DFT results

Tm6RuZn5 (Cmmm) / linear response in r²SCAN / electron-phonon coupling λ: 0.40
TaZr2C3 (C2/m, No. 12) / linear response in r²SCAN / electron-phonon coupling λ: 0.49
Sc3GeS2 (Immm, No. 71) / linear response in r²SCAN / electron-phonon coupling λ: 0.24
Ti5Sc3N8 (R-3m, No. 166) / linear response in r²SCAN / electron-phonon coupling λ: 0.54